Calculations on the (111) surface of Sc2PdIn (Fm-3m) with r²SCAN yield a WF of 3.39 eV.
Calculations on the (021) face of FeCo2B (Pnma, #62) with r²SCAN yield a WF of 4.61 eV.
With r²SCAN, we obtain for the (100) face of LaPr3 (I4/mmm, #139) a WF of 2.68 eV.
Calculations on the (111) face of KB6 (Pm-3m, #221) with r²SCAN yield a WF of 4.52 eV.
With r²SCAN, we obtain for the (100) face of Y2Ge (Pnma, #62) a WF of 2.99 eV.
With r²SCAN, we obtain for the (100) face of CrGe (P213, #198) a WF of 4.31 eV.
Calculations on the (130) face of Pt3Ge2 (Cmcm, #63) with GGA-PBEsol yield a WF of 5.02 eV.
Calculations on the (10-12) face of Mo15S19 (P63/m, #176) with r²SCAN yield a WF of 5.51 eV.